{"formula": "Si2H6 on Si-terminated Mo3Si(110) with 3.7 preadsorbed PF3 per nm²", "case": "cell cross-section 1.35 nm^2", "xc": "RPBE//rev-vdW-DF2", "remark": "the same calculation in rev-vdW-DF2 missed its lab check on clean surfaces; the layer rearranges into a higher form than its reference, and a lower one may exist", "binding energy to the surface (negative if bound) [eV]": 0.28}
{"formula": "gas-phase reaction Hf(CH3O)(MeCp)2(CH3) + cyclo[OSiH2OSiH2OSiH2] → Hf(OSiH2OSiH2OSiH2OCH3)(MeCp)2(CH3)", "case": "second reactant: a molecular model of a siloxane ring of three Si; surface modeled: silica", "xc": "transition-state theory with Eckart tunneling on PW6B95-D3(BJ)//ωB97X-D3(BJ)", "remark": "not checked against measurements; overstated, as the saddle lies below the reactants", "log₁₀ of the rate coefficient in cm³ molecule⁻¹ s⁻¹ at 100 °C in the high-pressure limit": -17.0, "log₁₀ of the rate coefficient in cm³ molecule⁻¹ s⁻¹ at 200 °C in the high-pressure limit": -17.1, "log₁₀ of the rate coefficient in cm³ molecule⁻¹ s⁻¹ at 300 °C in the high-pressure limit": -17.2, "log₁₀ of the rate coefficient in cm³ molecule⁻¹ s⁻¹ at 400 °C in the high-pressure limit": -17.1}
{"formula": "bare wz-ZnO(10-10)", "case": "recoil ejection of Zn from the surface, initial kinetic energy 10.81 eV on the Zn atom 0.34 Å beneath the highest atom (Zn-O bonds to the surface: 3), velocity 50° from the outward normal at a random open azimuth, 1.34 nm² cell, 0 K, one trajectory", "xc": "r²SCAN molecular dynamics", "remark": "may be off, as the trajectory didn't conserve energy well", "zinc height increase Δh at 14.52 fs [Å]": 0.53, "zinc height increase Δh at 29.77 fs [Å]": 1.05, "zinc height increase Δh at 45.56 fs [Å]": 1.51, "zinc height increase Δh at 65.9 fs [Å]": 2.01, "zinc height increase Δh at 94.42 fs [Å]": 2.54, "zinc height increase Δh at 127.39 fs [Å]": 3.01}
{"formula": "otherwise clean A-face GaAs(111) in the 2×2 reconstruction", "case": "reaction Cl* + H* → HCl(g) (recombinative desorption) at two bonded surface atoms (Ga-Cl and As-H), periodic surface cell, 1.66 nm²", "xc": "RPBE//r²SCAN+rVV10", "remark": "not checked against measurements", "reaction energy ΔEr to the isolated products [eV]": 0.57, "energy of reaction to the adsorbed products (desorption not included) [eV]": 0.60, "desorption energy of the gas-phase product [eV]": -0.03}
{"formula": "tetragonal GaAlSb2", "sg": "P-4m2, tetragonal", "case": "Cr_{Al} center, chemically ordered alloy", "xc": "HSE", "remark": "a charge may not be stable; this method missed its lab check", "most positive thermodynamically stable charge state [e]": 1, "minimum stable charge q_min [e]": -2}
{"formula": "tetragonal rutile SnO2", "case": "Sb_{Sn}–N_{O}, charge +1, spin 1/2, about Cs symmetry, nucleus: Sb with 5 O at 1.98 to 2.01 Å and 1 N at 2.07 Å, part of the defect, 2.07 Å from the atom with the most spin", "xc": "PBEsol on HSE06 geometries", "¹²¹Sb nuclear quadrupole coupling constant [MHz]": 117, "local spin population from Voronoi analysis [electrons]": -0.005}
{"formula": "β-Ga2O3", "case": "Li_{Ga}–F_{O}, charge +1, spin 1, on the Ga site with 4 O at a mean 1.84 Å and the O site with 3 Ga at a mean 1.91 Å, about Cs symmetry, nucleus: Ga with 6 O at 1.93 to 2.07 Å, 2.01 Å from the atom with the most spin, mean of 2 alike", "xc": "r²SCAN on HSE06 geometries", "remark": "the sign means little, as η is near 1", "nuclear quadrupole coupling constant (NQCC) of gallium-69 [MHz]": 10.1}
{"formula": "heavily silicon-doped BAs (F-43m, 2.3×10²¹ dopant atoms/cm³ on 6.25% of the arsenic sites)", "case": "neutral dopants arranged periodically, fixed undoped r2SCAN cell, without spin-orbit interaction", "xc": "LAK on r²SCAN geometries", "remark": "the same calculation in HSE06 missed its lab check", "computed hole-induced band gap change in the pristine host (jellium model, equal carrier density) [eV]": 0.036, "optical effective mass of the undoped host with the same number of holes in a jellium background [m0]": 0.389, "bare plasma energy of the undoped host with the same number of holes in jellium [eV]": 2.84}
{"formula": "antipolar o-ZrO2 (Pbca) with 12.5% Gd cation substitution compensated by 3.12% vacancies on the O sublattice", "case": "εxx = εyy = +2% referred to the polar phase's (111) plane, this phase's own lowest-energy orientation, one SQS realization, Zr28Gd4O62", "xc": "HSE06 on r²SCAN+rVV10 geometries", "remark": "not checked against measurements; the polar phase is strongly distorted; a more distorted form of the stress-free polar phase is lower", "energy difference from the polar Pca2_1 film, E − E_film(Pca2_1) [meV per formula unit]": -16.6}
{"formula": "reaction NH3* + Cl* → NH2* + HCl* on Al-terminated NiAl(100)", "xc": "RPBE//rev-vdW-DF2", "remark": "a lower minimum lies just before the saddle; a reactant or product has no intact minimum", "activation barrier with respect to the separately adsorbed reactants [eV]": 1.82}
{"formula": "rutile GeO2", "sg": "P4_2/mnm, tetragonal", "case": "K interstitial migration, path: the lowest for long-range travel along one line, charge +1", "xc": "r²SCAN", "remark": "not checked against measurements", "Em(ΔV/V0 = -1.5%, hydrostatic strain) [eV]": 0.272, "Em(ΔV/V0 = +1.5%, hydrostatic strain) [eV]": 0.220, "migration energy at -2% biaxial strain in the (001) plane [eV]": 0.297, "migration energy at +2% biaxial strain in the (001) plane [eV]": 0.186, "diffusion barrier for the most favourable orientation under uniaxial [100] loading, strain -1% [eV]": 0.226, "diffusion barrier for the most favourable orientation under uniaxial [100] loading, strain +1% [eV]": 0.215}
{"formula": "a-InGaO (In:Ga = 1:2)", "case": "O atom (bonded to 2 In and 1 Ga; to 3 In and 1 Ga without the defect; 2.20 Å from the defect) at an O vacancy (charge +2; the missing O was bonded to 1 In and 2 Ga; nearest metals Ga at 2.4 Å, In at 2.5 Å, Ga at 2.5 Å, In at 3.1 Å and Ga at 3.6 Å)", "xc": "HSE06 on r²SCAN geometries", "remark": "such values missed their lab check; a learned potential made the glass; includes a lasting rearrangement of the glass", "oxygen-17 quadrupolar coupling C_Q [MHz]": 5.79}